Pr6Fe13Tl (I4/mcm) | r2SCAN | main component V_zz of the EFG tensor at Tl: -8.80 ×10²¹ V/m² | η_Q(Tl): 0.00
TaMnRu2 (Fm-3m, cubic) | r2SCAN | magnetic moment: 0.00 μB/atom
Sr2TiPt4Ge3 (P-4m2, tetragonal) | r2SCAN (remark: metallic, and in good metals electrons carry most of the heat) | bulk-to-shear modulus ratio: 3.57 | longitudinal acoustic velocity: 3.91 km/s | transverse speed of sound: 1.76 km/s | average sound velocity: 1.99 km/s | Debye temperature (Θ_D): 219 K | theoretical minimum κ_L: 0.57 W/m·K
Y5W2O12 (C2/m) | r²SCAN+U | C44: 61.2 GPa | C55: 84.1 GPa | C66: 62.9 GPa | C15: -3.4 GPa | C25: 3.9 GPa | C35: -4.6 GPa
La2Ru3Si (R-3m, rhombohedral) | r2SCAN | ε_2^inter(3 eV): 19 | ε_2^inter(5 eV): 10
Mg3NiRh2 (Cmmm, orthorhombic) | r2SCAN | Fermi-level DOS projected onto Ni 3d orbitals (per eV per Ni atom): 0.64 | Fermi-level DOS projected onto Rh 4d orbitals (per eV per Rh atom): 0.46
LaMg2InSn (I4mm, tetragonal) | r2SCAN | total DOS at the Fermi energy calculated with SOC: 0.61 per eV per atom
TiNi5Si (P4/mmm, tetragonal) | r2SCAN | ε_2^inter(3 eV): 15 | ε_2^inter(5 eV): 8.8